{"formula": "silicon dangling bond back-bonded to one oxygen and two germanium atoms near the interface of HfO2/SiO2 on Si0.75Ge0.25(001) biaxially strained to match silicon", "case": "0.4 Å into the Si0.75Ge0.25 from interface 4, the lower (001) face of Si0.75Ge0.25 against SiO2, total charge 0, reaction: among the atoms of Si-Cl + H2O, a step that breaks Si-Cl and forms Si-O, Hf-Cl and Cl-H", "xc": "r2SCAN + harmonic transition-state theory", "remark": "one path at one site in one model; a more direct path may be much lower; the reactants have a lower arrangement; only H's modes are counted, with one too many at the saddle; no tunnelling; not checked against measurements", "kinetic isotope effect on the forward rate, hydrogen over deuterium (at 125 °C)": 1.2, "kinetic isotope effect on the forward rate, hydrogen over deuterium (at 400 °C)": 1.1}